B2 CoFe ((110) plane strained biaxially by +2.4%, remaining dimensions unchanged) was studied in r²SCAN+rVV10, where its near-Fermi-level density of states (DOS, window half-width ≈ 0.2 eV) equals 0.302 states/eV per atom, its avg. Fermi velocity v_F equals 7.162 10⁵ m/s, its spin polarization ratio near the Fermi energy equals -13.01 %, its maximum local spin moment equals 3.140 Bohr magnetons, its strain energy per atom equals 18.66 meV per atom and its mean in-plane stress (negative in compression) equals 10.57 GPa. Experimentally, unstrained CoFe (ordered CsCl type, Pm-3m) has an ordered moment of 3.05 μB (for Fe, approximate).
the Li-Lu-Zn compound LiLuZn (P6̄2m) was studied in r²SCAN, where its near-Fermi-level density of states (DOS, window half-width ≈ 0.2 eV) equals 0.716 states/eV per atom.
Within HSE, the scandium aluminum nitride Sc₇AlN₈ (I4/mmm) is found to have a calculated E_g of 1.08 eV.
Within HSE, the cesium potassium lanthanum iodide CsK₂LaI₆ (R3) is found to have a density ρ of 3.391 g/cm^3, an average nearest-neighbor distance of 3.319 Å, a lattice parameter along the a axis of 8.910 Å, a unit-cell parameter c of 23.75 Å and an average distance between K and its 6 nearest neighbours of 3.588 Å.